DFT results

GaAlAs2 (space group P1), Ga-site Sn (site 1 of 3), 1 in 6 / DFT-LDA (remark: doubtful) / substitution energy 1.2 eV
Ga3PSb2 (space group P3m1), Se substituting for P (site 1 of 2), 1 in 6 / DFT (PBE) / substitution energy -0.2 eV